Computed values

Cd incorporated on the Ga sublattice in Ir₂ZnGa in Fm3̄m, No. 225 (1/8 substitution) was studied in AM05 (remark: doubtful: it includes the strain energy of another functional's geometry), where its substitution energy E_sub equals 2.12 eV. Ge incorporated on the Zn sublattice in La₃Pd₄Zn₄ in C2/m, No. 12 (1/12 substitution) was studied in r2SCAN+D3(BJ)-ATM, where its substitution energy E_sub equals -0.49 eV. P incorporated on the S sublattice (site 5 of 5) in Mg₂Pb₅S₅Se₂ in Cm, No. 8 (1/15 substitution) was studied in r2SCAN+rVV10, where its substitution energy E_sub equals 2.37 eV. Na incorporated on the Pb sublattice (site 5 of 5) in Pb₅Sn₂Se₂Te₅ in Cm, No. 8 (1/15 substitution) was studied in HSE06 (remark: doubtful: it includes the strain energy of another functional's geometry), where its substitution energy E_sub equals -0.54 eV. Within PBEsol, Te incorporated on the Sb sublattice (10-fold site) in RbKAuSb in Amm2, No. 38 (1/8 substitution) is found to have a substitution energy E_sub of -0.15 eV. Within r2SCAN, Sb incorporated on the Sn sublattice (4-fold site) in Ba₂Ag₄Sn₃Bi in P4̄m2, No. 115 (1/12 substitution) is found to have a substitution energy E_sub of -0.21 eV. Pb incorporated on the vanadium sublattice (site 1 of 2) in V₂CrGaO₆ in R3, No. 146 (1/8 substitution) was studied in r2SCAN+rVV10, where its substitution energy E_sub equals 5.19 eV. Au at a substitutional site in hexagonal close-packed Al (1/36 substitution) was studied in r2SCAN-L (remark: doubtful: it includes the strain energy of another functional's geometry), where its substitution energy E_sub equals -0.15 eV.